one-shot HSE06 on r2SCAN+rVV10 orbitals and geometries gives a free-standing ZrO2 slab (parent phase: monoclinic P21/c, orientation: (111), cation layers: 5) (-1.5% in-plane biaxial strain, unpassivated) (remark: not checked against measurements; the k-mesh can miss a band edge) an electron affinity E_vac − E_C (bulk E_C, avg. of both faces) of 2.63 eV.
one-shot HSE06 on r2SCAN+rVV10 orbitals and geometries predicts that an unsupported 6-cation-layer HfO2 (110) slab cleaved from the tetragonal P42/nmc phase (planes indexed in a 3.6 Å × 3.6 Å × 5.2 Å cell, no surface passivation, after symmetry-constrained in-plane cell relaxation, using pre-relaxation areas) (remark: not checked against measurements; keeps its phase only while its symmetry is held; the k-mesh can miss a band edge) has an electron affinity E_vac − E_C (bulk E_C, avg. of both faces) of 2.77 eV.
one-shot HSE06 on r2SCAN+rVV10 orbitals and geometries predicts that an unsupported 2-cation-layer Hf0.5Zr0.5O2 (101) slab cleaved from the tetragonal P42/nmc phase (indexed using lattice parameters 3.6, 3.6 and 5.2 Å, alternating planes of hafnium and zirconium, uptake of 4 H2O per 45 Å² cell on each face) (remark: not checked against measurements; sensitive to the arrangement of H; the k-mesh can miss a band edge) has an electron affinity E_vac − E_C (bulk E_C, avg. of both faces) of 0.64 eV.